First-principles data

With GGA-PBEsol, we obtain for B20 FeGe [P213] a mass per unit volume of 8.79 g/cm³, a ΔE vs. competing phases of 13 meV/atom and a DOS(EF) of 0.78 per eV per atom.
Calculations on rhombohedral NiTi2NbN5 [R3m, no. 160] with r²SCAN yield a mass per unit volume of 5.51 g/cm³, a ΔE vs. competing phases of 227 meV/atom, a cohesive energy of 5.91 eV per atom and a DOS(EF) of 0.28 per eV per atom.
With r²SCAN, we obtain for monoclinic Mg3InN3 [P2/m, no. 10] a mass per unit volume of 4.06 g/cm³, a ΔE vs. competing phases of 48 meV/atom and a cohesive energy of 3.77 eV per atom.
With r²SCAN, we obtain for Ca2Y2O5 [P-1] a mass per unit volume of 4.07 g/cm³ and a cohesive energy of 6.42 eV per atom.
With r²SCAN, we obtain for TiNiPd6Te [I4/mmm] a mass per unit volume of 10.33 g/cm³, a ΔE vs. competing phases of 46 meV/atom, a cohesive energy of 4.41 eV per atom and a DOS(EF) of 0.41 per eV per atom.
With r²SCAN, we obtain for BaGe2O4 [P21/c] a mass per unit volume of 4.43 g/cm³, a ΔE vs. competing phases of 55 meV/atom and a cohesive energy of 5.16 eV per atom.
With r2SCAN+rVV10, we obtain for BiCu4O4 [C2/m] a mass per unit volume of 7.28 g/cm³, a ΔE vs. competing phases of 102 meV/atom and a cohesive energy of 4.11 eV per atom.
Calculations on trigonal Cu3AlO6 [P-3m1, no. 164] with r²SCAN yield a mass per unit volume of 5.26 g/cm³, a ΔE vs. competing phases of 153 meV/atom and a cohesive energy of 4.38 eV per atom.
With r²SCAN, we obtain for tetragonal Ag2CrSi [P4mm, no. 99] (spin-paired calculation) a mass per unit volume of 8.49 g/cm³, a cohesive energy of 3.49 eV per atom and a DOS(EF) of 0.299 per eV per atom.
Calculations on orthorhombic Tl2NpO6 [Pbcn, no. 60] with r²SCAN yield a mass per unit volume of 9.46 g/cm³, a ΔE vs. competing phases of 54 meV/atom and a cohesive energy of 4.54 eV per atom.
With r²SCAN, we obtain for orthorhombic CuAuSe [Pnma, no. 62] a mass per unit volume of 9.35 g/cm³, a ΔE vs. competing phases of -7 meV/atom and a cohesive energy of 3.42 eV per atom.
Calculations on IrVO3 [Pm] with r2SCAN+U yield a mass per unit volume of 9.07 g/cm³, a ΔE vs. competing phases of 77 meV/atom and a DOS(EF) of 0.28 per eV per atom.